{"compound": "otherwise H-covered Si(001)-2×1", "system": "band of the bend of SiH bonded to Cl and two Si (mixed with the wag of SiH2 bonded to two Si; the lower in wavenumber of 2 such; one mode per cell) at the reacting site before the step Cl* + H* → HCl(g) (with both atoms from the first of two neighbouring top atoms that aren't dimerised (SiH-Cl and SiH-H); each site atom also has an outer H), 2.4 nm² cell", "method": "PBEsol", "remark": "not checked against measurements", "infrared intensity (per cell, field normal to the surface) [km/mol]": 0.0}